First-principles data

We ran DFT (r2SCAN) on RbYSiO4 (space group No. 11) and found that its average volume of rubidium atoms by Bader partitioning is 26.9 Å³, its average volume of yttrium atoms by Bader partitioning is 12.8 Å³, its average volume of silicon atoms by Bader partitioning is 2.8 Å³ and its average volume of oxygen atoms by Bader partitioning is 17.2 Å³.